Formula  Space group  Theory  Result  expt.
PbCo7F16 (lead cobalt fluoride)  I422, tetragonal  r2SCAN+U  crystal density 5.62 g cm⁻³; formation energy ΔEcp relative to the most competing phases 78 meV/atom  -
ScZr2Ge3 (scandium zirconium germanide)  Cmcm, orthorhombic  r²SCAN  crystal density 6.54 g cm⁻³; formation energy ΔEcp relative to the most competing phases 5 meV/atom; E_coh 5.38 eV/atom; D(EF) 0.36 per eV per atom  -
K5Bi4RhSe2S8  R-3m  r2SCAN+rVV10  crystal density 4.99 g cm⁻³; E_coh 3.46 eV/atom  -
Ca3MgTe4 (calcium magnesium telluride)  R-3m, rhombohedral  r2SCAN+rVV10  crystal density 4.47 g cm⁻³; formation energy ΔEcp relative to the most competing phases 21 meV/atom; E_coh 3.99 eV/atom  -
NaLiAl2O4 (sodium lithium aluminum oxide)  P2/m, monoclinic  r²SCAN  crystal density 3.49 g cm⁻³; formation energy ΔEcp relative to the most competing phases 43 meV/atom; E_coh 5.50 eV/atom  -
intermetallic MnFe3Ga  P2_1/m, monoclinic  r²SCAN  crystal density 7.69 g cm⁻³; formation energy ΔEcp relative to the most competing phases 82 meV/atom; E_coh 4.05 eV/atom; D(EF) 0.53 per eV per atom  -
CaGaN  P4/nmm  r2SCAN+rVV10  crystal density 4.37 g cm⁻³; formation energy ΔEcp relative to the most competing phases -9 meV/atom; E_coh 4.25 eV/atom; D(EF) 0.14 per eV per atom  CaGaN (phase not stated): density 4.29 g/cm³ (tetragonal)
InBa2AsTe2  Pnma, orthorhombic  r2SCAN+rVV10  crystal density 5.59 g cm⁻³; formation energy ΔEcp relative to the most competing phases 110 meV/atom; E_coh 3.95 eV/atom  -
Sc5CN4  I4/m, tetragonal  r²SCAN  crystal density 4.17 g cm⁻³; formation energy ΔEcp relative to the most competing phases 100 meV/atom; E_coh 6.45 eV/atom; D(EF) 0.28 per eV per atom  -
TiHf29O32N18  Cm, monoclinic  r²SCAN  crystal density 8.97 g cm⁻³; formation energy ΔEcp relative to the most competing phases 34 meV/atom; E_coh 7.60 eV/atom  -
LiSn2F9 (lithium tin fluoride)  P-3c1, trigonal  r²SCAN  crystal density 4.46 g cm⁻³; formation energy ΔEcp relative to the most competing phases -12 meV/atom; E_coh 4.11 eV/atom  -
Ac5Sc2Nb3Te5  I4/mmm  r2SCAN+rVV10  crystal density 7.59 g cm⁻³; formation energy ΔEcp relative to the most competing phases 63 meV/atom; E_coh 5.12 eV/atom; D(EF) 0.76 per eV per atom  -